We ran HSE06 + SOC on the interface of Ge with Si1−xGex (x = 0.78125), pseudomorphic on Ge(110) and found that its band offset CBM(Si0.21875Ge0.78125) − CBM(Ge) is -0.033 eV, its band offset VBM(Ge) − VBM(Si0.21875Ge0.78125) is 0.149 eV, its calculated Eg(Ge) is 0.716 eV and its calculated Eg(Si0.21875Ge0.78125) is 0.832 eV.